DFT results

Compound  Case  Method  Remark  Result
amorphous In-Ga-Zn-O (In:Ga:Zn = 1:2:1)  O atom (bonded to 2 In, 1 Ga and 1 Zn; 3.61 Å from the defect) at an O vacancy (charge +2; the missing O was bonded to 1 In, 1 Ga and 1 Zn; nearest metals Zn at 2.4 Å, Ga at 2.8 Å, In at 2.9 Å, Ga at 3.1 Å and Ga at 3.2 Å)  HSE06 on r²SCAN geometries  such values missed their lab check; a learned potential made the glass  ¹⁷O quadrupole coupling C_Q (eQV_zz/h) 5.84 MHz
amorphous In-Ga-Zn oxide (In:Ga:Zn = 2:3:1)  O atom (bonded to 1 In and 2 Ga; to 1 In and 3 Ga without the defect; 2.94 Å from the defect) at an O vacancy holding one H (charge +1; as H on metal; the missing O was bonded to 1 In, 1 Ga and 1 Zn; nearest metals In at 1.7 Å, Zn at 2.1 Å, Ga at 2.4 Å, In at 3.2 Å and In at 3.4 Å)  LAK on r²SCAN geometries  such values missed their lab check; a learned potential made the glass; includes a lasting rearrangement of the glass  ¹⁷O quadrupole coupling C_Q (eQV_zz/h) 5.05 MHz
amorphous Ga-Zn oxide (Ga:Zn = 5:1)  O atom (bonded to 3 Ga; 3.73 Å from the defect) at interstitial H (charge -1; as a hydroxyl; nearest metals Ga at 2.3 Å, Ga at 2.5 Å, Ga at 2.6 Å, Zn at 2.7 Å and Ga at 2.9 Å)  LAK on r²SCAN geometries  such values missed their lab check; a learned potential made the glass; metals trap two of the electrons  ¹⁷O quadrupole coupling C_Q (eQV_zz/h) 5.17 MHz
amorphous In-Zn-O with In:Zn = 1:5  O atom (neighbours Zn at 1.90 Å (which has 4 O), Zn at 1.93 Å (4 O), Zn at 2.02 Å (4 O), Zn at 2.15 Å (5 O); 2.83 Å from the defect) at interstitial H (charge -1; as H on metal; nearest metals Zn at 1.6 Å, Zn at 1.8 Å, Zn at 2.2 Å, Zn at 3.3 Å and Zn at 3.3 Å)  HSE06 on r²SCAN geometries  such values missed their lab check; a learned potential made the glass; usually not the lowest form at this charge; includes a lasting rearrangement of the glass  ¹⁷O quadrupole coupling C_Q (eQV_zz/h) -2.58 MHz; quadrupolar asymmetry 0.68
amorphous In-Ga-O with In:Ga = 2:1  O atom (bonded to 3 In and 1 Ga; 2.80 Å from the defect) at an O vacancy (charge 0; the missing O was bonded to 2 In and 1 Ga; nearest metals Ga at 1.7 Å, In at 1.9 Å, In at 2.4 Å, In at 3.0 Å and Ga at 3.1 Å)  LAK on r²SCAN geometries  such values missed their lab check; a learned potential made the glass  ¹⁷O quadrupole coupling C_Q (eQV_zz/h) 3.02 MHz
amorphous In-Ga-Zn-O (In:Ga:Zn = 3:2:1)  O atom (neighbours Ga at 1.95 Å (which has 4 O), Zn at 2.04 Å (4 O), In at 2.20 Å (5 O), In at 2.29 Å (7 O); 2.91 Å from the defect) at an O vacancy holding one H (charge -1; as H on metal; the missing O was bonded to 1 In, 1 Ga and 2 Zn; nearest metals Ga at 1.8 Å, Zn at 1.8 Å, In at 2.4 Å, Zn at 2.4 Å and Ga at 2.6 Å)  HSE06 on r²SCAN geometries  such values missed their lab check; a learned potential made the glass; it may ionize in a larger cell; metals trap two of the electrons, and in HSE06 such forms are almost never as stable as charge +1; the sign means little, as η is near 1  ¹⁷O quadrupole coupling C_Q (eQV_zz/h) 3.11 MHz; quadrupolar asymmetry 0.92
Ga2O3 with an amorphous structure  O atom (bonded to 3 Ga; 3.21 Å from the defect) at an O vacancy (charge +2; the missing O was bonded to 3 Ga; nearest metals Ga at 1.4 Å, Ga at 2.0 Å, Ga at 2.3 Å, Ga at 2.7 Å and Ga at 3.3 Å)  LAK on r²SCAN geometries  such values missed their lab check; a learned potential made the glass  ¹⁷O quadrupole coupling C_Q (eQV_zz/h) 4.40 MHz
amorphous Ga-Zn-O with Ga:Zn = 2:1  O atom (bonded to 2 Ga; to 3 Ga without the defect; 2.61 Å from the defect) at interstitial H (charge +1; as a hydroxyl; nearest metals Ga at 2.4 Å, Ga at 2.4 Å, Ga at 2.6 Å, Ga at 2.9 Å and Ga at 2.9 Å)  HSE06 on r²SCAN geometries  such values missed their lab check; a learned potential made the glass; includes a lasting rearrangement of the glass  ¹⁷O quadrupole coupling C_Q (eQV_zz/h) -7.16 MHz
amorphous In-Ga-Zn oxide (In:Ga:Zn = 1:4:1)  O atom (bonded to 1 In and 2 Ga; 3.12 Å from the defect) at an O vacancy (charge 0; the missing O was bonded to 2 Ga; nearest metals Ga at 1.7 Å, Ga at 1.7 Å, Zn at 2.7 Å, Ga at 2.9 Å and Zn at 3.1 Å)  DFT-r2SCAN  such values missed their lab check; a learned potential made the glass  ¹⁷O quadrupole coupling C_Q (eQV_zz/h) 5.44 MHz; quadrupolar asymmetry 0.65
amorphous In-Ga-O with In:Ga = 1:5  O atom (bonded to 3 Ga; 3.80 Å from the defect) at an O vacancy (charge 0; the missing O was bonded to 4 Ga; nearest metals Ga at 1.5 Å, Ga at 2.0 Å, Ga at 2.3 Å, Ga at 2.4 Å and Ga at 3.3 Å)  DFT-r2SCAN  such values missed their lab check; a learned potential made the glass  ¹⁷O quadrupole coupling C_Q (eQV_zz/h) 3.02 MHz; quadrupolar asymmetry 0.73
amorphous In-Ga-Zn oxide (In:Ga:Zn = 4:2:3)  O atom (bonded to 3 In and 1 Zn; 3.07 Å from the defect) at an O vacancy holding one H (charge -1; as H on metal; the missing O was bonded to 1 In, 1 Ga and 2 Zn; nearest metals Zn at 1.6 Å, Ga at 1.7 Å, Zn at 2.0 Å, In at 2.6 Å and Zn at 3.2 Å)  DFT-r2SCAN  such values missed their lab check; a learned potential made the glass; it may ionize in a larger cell; metals trap two of the electrons, and in HSE06 such forms are almost never as stable as charge +1  ¹⁷O quadrupole coupling C_Q (eQV_zz/h) 2.61 MHz; quadrupolar asymmetry 0.61
amorphous Ga-Zn-O with Ga:Zn = 1:2  O atom (bonded to 1 Ga and 3 Zn; 3.38 Å from the defect) at an O vacancy (charge +2; the missing O was bonded to 4 Zn; nearest metals Zn at 1.9 Å, Zn at 2.1 Å, Zn at 2.4 Å, Zn at 3.0 Å and Zn at 3.3 Å)  LAK on r²SCAN geometries  such values missed their lab check; a learned potential made the glass  ¹⁷O quadrupole coupling C_Q (eQV_zz/h) -1.37 MHz
amorphous Ga-Zn-O with Ga:Zn = 1:1  O atom (bonded to 2 Ga and 2 Zn; 2.63 Å from the defect) at an O vacancy holding one H (charge -1; as H on metal; the missing O was bonded to 2 Ga and 2 Zn; nearest metals Ga at 1.7 Å, Zn at 2.1 Å, Ga at 2.3 Å, Zn at 2.4 Å and Zn at 2.8 Å)  LAK on r²SCAN geometries  such values missed their lab check; a learned potential made the glass; it may ionize in a larger cell; metals trap two of the electrons  ¹⁷O quadrupole coupling C_Q (eQV_zz/h) 2.11 MHz
amorphous In-Zn-O with In:Zn = 2:1  O atom (bonded to 3 In and 1 Zn; 3.81 Å from the defect) at interstitial H (charge +1; as a hydroxyl; nearest metals Zn at 2.4 Å, In at 2.6 Å, In at 2.8 Å, In at 2.9 Å and In at 3.0 Å)  DFT-r2SCAN  such values missed their lab check; a learned potential made the glass; the structure isn't a minimum in HSE06; the sign means little, as η is near 1  ¹⁷O quadrupole coupling C_Q (eQV_zz/h) -1.92 MHz; quadrupolar asymmetry 1
amorphous In-Zn-O with In:Zn = 1:2  O atom (bonded to 1 In and 3 Zn at 1.98 to 2.15 Å), pristine structure from quench run 4  HSE06 on r²SCAN geometries  such values missed their lab check; a learned potential made the glass  ¹⁷O quadrupole coupling C_Q (eQV_zz/h) -1.93 MHz
amorphous In-Zn oxide (In:Zn = 5:1)  O atom (bonded to 3 In and 1 Zn; 3.75 Å from the defect) at an O vacancy holding one H (charge +1; as H on metal; the missing O was bonded to 3 In and 1 Zn; nearest metals In at 2.1 Å, In at 2.2 Å, In at 2.6 Å, Zn at 3.3 Å and In at 3.4 Å)  DFT-r2SCAN  such values missed their lab check; a learned potential made the glass  ¹⁷O quadrupole coupling C_Q (eQV_zz/h) 2.53 MHz; quadrupolar asymmetry 0.56
amorphous In-Zn oxide (In:Zn = 1:3)  O atom (bonded to 1 In and 4 Zn; to 4 Zn without the defect; 2.58 Å from the defect) at interstitial H (charge -1; as H on metal; nearest metals Zn at 1.5 Å, Zn at 1.8 Å, Zn at 2.1 Å, Zn at 2.7 Å and Zn at 3.1 Å)  LAK on r²SCAN geometries  such values missed their lab check; a learned potential made the glass; usually not the lowest form at this charge  ¹⁷O quadrupole coupling C_Q (eQV_zz/h) 2.47 MHz
amorphous In-Ga-Zn-O (In:Ga:Zn = 3:1:1)  O atom (bonded to 2 In and 1 Ga; 3.82 Å from the defect) at interstitial H (charge -1; as a hydroxyl; nearest metals Zn at 2.3 Å, In at 2.5 Å, Zn at 2.5 Å, In at 2.7 Å and In at 3.0 Å)  DFT-r2SCAN  such values missed their lab check; a learned potential made the glass; metals trap two of the electrons, and in HSE06 such forms are almost never as stable as charge +1  ¹⁷O quadrupole coupling C_Q (eQV_zz/h) 5.52 MHz; quadrupolar asymmetry 0.42
amorphous In-Zn-O with In:Zn = 1:1  O atom (bonded to 3 In at 2.01 to 2.10 Å), pristine structure from quench run 7  DFT-r2SCAN  such values missed their lab check; a learned potential made the glass  ¹⁷O quadrupole coupling C_Q (eQV_zz/h) 5.79 MHz; quadrupolar asymmetry 0.36
amorphous In-Ga-O with In:Ga = 1:2  O atom (bonded to 1 In and 2 Ga; 2.42 Å from the defect) at interstitial H (charge -1; as H on metal; nearest metals Ga at 1.6 Å, In at 2.5 Å, Ga at 2.7 Å, Ga at 2.8 Å and In at 3.5 Å)  LAK on r²SCAN geometries  such values missed their lab check; a learned potential made the glass; usually not the lowest form at this charge; includes a lasting rearrangement of the glass  ¹⁷O quadrupole coupling C_Q (eQV_zz/h) 6.21 MHz